DFT results

We ran PBEsol ΔSCF on r2SCAN+rVV10 geometries on a surface Hf atom (bonded to 5 O, and to S of the adsorbate; 0.8 Å below the adsorbate-free surface's top heavy atom) beside intact adsorbed EtSH on clean m-HfO2(001) (surface coverage 0.95 nm⁻²) (remark: its lab check passed, but had no case like this; the surface is metastable, as it has a lower form; at best metastable, as a reacted form is lower; less sure for a transition metal in a compound) and found that its E_B(Hf 4f7/2) − E_B(substrate Hf 4f7/2) is -0.06 eV.